Computed values

When a surface Hf atom (bonded to 6 O, and to I of the adsorbate; 1.8 Å below the adsorbate-free surface's top heavy atom; one of 2 alike) beside intact adsorbed SiI4 on hydroxylated monoclinic HfO2(-111), with 2.3 terminal OH and 2.3 bridging OH per nm² (coverage 0.76 per nm²) is calculated with HSE06 ΔSCF on r2SCAN+rVV10 geometries (remark: its lab check passed, but had no case like this; partly dissociated, with a bond stretched by over 18%; at best metastable, as a reacted form is lower; less sure for a transition metal in a compound), the Hf 4f7/2 relative binding energy (substrate line set to zero) is 0.08 eV.